Simulation summary

We ran HSE on a F(i)-H(i) pair in monoclinic hafnium oxide (P2_1/c) (net spin moment: 1 μB for charge +1, 0 μB for charge 0) (remark: such barriers missed their lab check, and real ones can be far lower) and found that its classical capture barrier from the configuration-coordinate curves (electron capture at charge +1) is 1.36 eV.